Calculated properties

Within TM, BaPtCu₄ [No. 187] is found to have a volume of 17 Å³ per atom.
Within PBEsol+DMFT, TiAg₂Au [No. 69] is found to have a largest lasting moment of a d shell in the paramagnet of 0.934 μB, a largest instantaneous moment of a d shell of 1.835 μB and a mass enhancement of the quasiparticles of 1.846.